DFT results

InCsO2 in R-3m, rhombohedral | MACE-MPA-0 (machine-learned potential) | atomic volume: 18 Å3/atom
wurtzite MgSe in P63mc, hexagonal, -0.75% biaxial strain parallel to (11-20) | r2SCAN+rVV10 | E_strained − E_unstrained: 0.631 meV/atom | ⟨σ_∥⟩ (tension positive): -0.510 GPa